Calculated properties

Compound  Case  Functional  Remark  Result
single gas-phase pair of neutral B and Lu atoms  lowest-lying state found, central collision (b = 0), energy in the centre-of-mass frame  scalar-relativistic PBE0  not checked against measurements  distance of closest approach (at 1000 eV) 0.410 Å; distance of closest approach (at 3000 eV) 0.2674 Å
single gas-phase pair of neutral S and Cl atoms  lowest-lying state found, central collision (b = 0), energy in the centre-of-mass frame  scalar-relativistic CCSD(T)  not checked against measurements  distance of closest approach (at 1 eV) 1.563 Å; distance of closest approach (at 3 eV) 1.499 Å; distance of closest approach (at 10 eV) 1.362 Å; distance of closest approach (at 30 eV) 1.182 Å; distance of closest approach (at 100 eV) 0.937 Å; distance of closest approach (at 300 eV) 0.667 Å